Q: What does r2SCAN give for W3Pt11 [Amm2]?
A: The orbital-resolved DOS at EF for W 5d (eV⁻¹ per W atom) is 0.83 and the orbital-resolved DOS at EF for Pt 5d (eV⁻¹ per Pt atom) is 0.50.

Q: What does r2SCAN give for TcLi3H6 [Pnnm]?
A: The n(Tc 4d) per atom summed over filled states is 6.5, the occupied Tc 4d band centre relative to EF is -2.65 eV, the n(H 1s) per atom summed over filled states is 1.3 and the occupied H 1s band centre relative to EF is -5.08 eV.

Q: What does r2SCAN give for Pu2Pt2In [P4/mbm]?
A: The N(EF) including spin-orbit coupling is 1.67 per eV per atom.

Q: What does r2SCAN give for CuYCaS3 [Cmcm]?
A: The EFG tensor eigenvalue Vzz for Ca is -1.62 ×10²¹ V/m², the asymmetry parameter η of the Ca EFG tensor is 0.76, the Ca NQCC (absolute value) is 1.60 MHz, the highest pure quadrupole resonance frequency of calcium is 0.322 MHz, the EFG tensor eigenvalue Vzz for Y is 2.70 ×10²¹ V/m² and the asymmetry parameter η of the Y EFG tensor is 0.29.

Task: estimate the r2SCAN result for Pt4Sc3 [R-3].
Answer: EFG tensor eigenvalue Vzz for Sc -1.85 ×10²¹ V/m², asymmetry parameter η of the Sc EFG tensor 0.63, Sc NQCC (absolute value) 9.85 MHz and highest pure quadrupole resonance frequency of scandium 2.02 MHz

Q: What does r²SCAN+rVV10 give for GaAgBa2S4 [P2_1/c]?
A: The bulk modulus is 48.2 GPa.

Task: estimate the r2SCAN result for Rh4YLaSi4 [P4/mmm].
Answer: calculated energy band gap 0.0 eV

Task: estimate the r²SCAN+rVV10 shifted to the HSE06 gap result for Tl2PaBr6 [P21/c].
Answer: long-wavelength refractive index 1.92, ε∞ 3.70, index of refraction n for 589 nm light 1.96, optical anisotropy Δn in the long-wavelength limit 0.010, birefringence at 589 nm 0.011 and Vd 32

Q: What does r²SCAN shifted to the HSE06 gap + SOC give for Bi2Pb2Se5 [P-3m1]?
A: The index of refraction at 589 nm for light polarized perpendicular to the c-axis is 5.00 and the refractive index at 589 nm for light polarized along c is 5.23.

Task: estimate the r2SCAN result for Ti6TaIr5 [Cmmm].
Answer: σ_abs/V for a small spherical nanoparticle in water at λ = 400–700 nm 12 μm²/μm³ and σ_abs/V for a small spherical nanoparticle in water at λ = 700–1350 nm 3.1 μm²/μm³

Q: What does r²SCAN shifted to the HSE06 gap give for CuAg2PSe4 [I-4]?
A: The calculated E_onset − Eg is 0.03 eV, the energy at which direct absorption first reaches 10 per micrometre is 2.03 eV, the optical absorption coefficient for vertical transitions at a wavelength of 589 nm is 13 per μm and the limiting efficiency of a 0.5-micrometre-thick solar cell based on the direct absorption spectrum is 31.7 %.

Q: What does r2SCAN give for NiFe2 [C2/m]?
A: The EFG tensor eigenvalue Vzz for Ni is 1.80 ×10²¹ V/m², the asymmetry parameter η of the Ni EFG tensor is 0.41, the Ni NQCC (absolute value) is 7.03 MHz and the highest pure quadrupole resonance frequency of nickel is 3.61 MHz.

Task: estimate the r2SCAN result for Al12Cu7Ba2 [P-6].
Answer: spectral width of the indefinite-permittivity range 0.00 eV and mean ε2 over 800–2500 nm (interband only, no Drude term) 61

Task: estimate the r²SCAN+rVV10 result for VAgLi2S4 [P-42m].
Answer: EFG tensor eigenvalue Vzz for Li -0.051 ×10²¹ V/m², asymmetry parameter η of the Li EFG tensor 0.54, Li NQCC (absolute value) 0.049 MHz, highest pure quadrupole resonance frequency of lithium 0.026 MHz, EFG tensor eigenvalue Vzz for Ag -5.97 ×10²¹ V/m² and asymmetry parameter η of the Ag EFG tensor 0.00

Q: What does HSE06 give for LiDyGe [P-62m] (remark: 4f levels left out)?
A: The calculated energy band gap is 0.0 eV.

Task: estimate the r²SCAN+rVV10 result for MoV2S6 [C2/m].
Answer: elastic tensor component C46 28.8 GPa

Task: estimate the r2SCAN result for Ru2PdO6 [P321].
Answer: n(Pd 4d) per atom summed over filled states 8.0, occupied Pd 4d band centre relative to EF -4.37 eV, n(Ru 4d) per atom summed over filled states 5.9, occupied Ru 4d band centre relative to EF -3.83 eV, n(O 2p) per atom summed over filled states 4.8 and occupied O 2p band centre relative to EF -4.79 eV

Q: What does r2SCAN give for ZrCeSrBaO6 [P-1]?
A: The average Bader charge of Ba is 1.56 e, the average Bader charge of Sr is 1.63 e, the average Bader charge of Ce is 2.32 e, the average Bader charge of Zr is 2.64 e and the average Bader charge of O is -1.36 e.

Q: What does r2SCAN give for Ti2NiCu3 [Fddd]?
A: The resistivity–mean free path product along the worst axis is 46.2 ×10⁻¹⁶ Ω m².

Task: estimate the r2SCAN result for the 119Sn Mössbauer spectrum of SnGaSr [P3m1].
Answer: Sn Mössbauer shift δ (w.r.t. CaSnO3 or SnO2) 1.90 mm/s, quadrupolar splitting for Sn 0.16 mm/s, EFG tensor eigenvalue Vzz for Sn -1.91 ×10²¹ V/m² and asymmetry parameter η of the Sn EFG tensor 0.00

Q: What does r2SCAN give for La3IrPt2Sn3 [P-62m]?
A: The unscreened plasma frequency is 2.78 eV, the rms Fermi velocity ⟨v_F²⟩^(1/2) is 4.86 ×10⁵ m/s, the bulk resistivity × electron mean free path is 32.7 ×10⁻¹⁶ Ω m², the minimum plasma frequency is 2.42 eV, the maximum plasma energy ħω_p is 3.40 eV and the resistivity–mean free path product along the best axis is 22.7 ×10⁻¹⁶ Ω m².

Q: What does r2SCAN give for Ru2LaAs2 [P4/nmm]?
A: The real part of the dielectric function at 633 nm is 2.1 and the imaginary relative permittivity (2nk) at 633 nm is 19.

Q: What does r2SCAN give for CsClO3 (cesium chlorate) [R3m]?
A: The B/G ratio is 1.85, the longitudinal speed of sound is 2.90 km/s, the shear wave velocity is 1.63 km/s, the average sound speed v_avg is 1.81 km/s, the Debye temperature θD is 200 K and the amorphous limit of the lattice thermal conductivity is 0.47 W/(m K).

Q: What does r²SCAN+U+rVV10 give for Mn3Na2Br6Cl2 [R-3m]?
A: The ab-plane hole mass is 1.5 mₑ.

Q: What does r²SCAN + SOC give for Fe4MoTa [F-43m]?
A: The spin magnetization μ₀M is 1.43 T.

Task: estimate the r²SCAN+rVV10 result for Bi3B5O12 [Pnma].
Answer: n(O 2p) per atom summed over filled states 4.9 and oxygen 2p band centre (filled states only, valence band top at zero) -3.44 eV

Task: estimate the r²SCAN+U result for RuNiBa2O6 [Fm-3m].
Answer: ΔEf -2.1 eV per atom

Task: estimate the r2SCAN result for V5Pd4Pt [P4/mmm].
Answer: N(EF) including spin-orbit coupling 1.00 per eV per atom

Task: estimate the r²SCAN+rVV10 result for LaSCl (lanthanum sulfide chloride) [P4/nmm].
Answer: S NQCC (absolute value) 0.548 MHz, highest pure quadrupole resonance frequency of sulfur 0.274 MHz, EFG tensor eigenvalue Vzz for Cl 0.21 ×10²¹ V/m², asymmetry parameter η of the Cl EFG tensor 0.00, Cl NQCC (absolute value) 0.413 MHz and highest pure quadrupole resonance frequency of chlorine 0.207 MHz

Task: estimate the r2SCAN result for SrMg3Al [P21/m] (remark: metallic, and in good metals electrons carry most of the heat).
Answer: B/G ratio 1.56, longitudinal speed of sound 5.20 km/s, shear wave velocity 3.06 km/s, average sound speed v_avg 3.39 km/s, Debye temperature θD 335 K and amorphous limit of the lattice thermal conductivity 0.69 W/(m K)

Task: estimate the r2SCAN result for Cd2RbCs3Ge2 [Pm].
Answer: calculated smallest direct band-gap energy Eg,dir 0.44 eV

Q: What does r2SCAN give for Zn2Co3Ge2 [R-3m]?
A: The calculated energy band gap is 0.0 eV.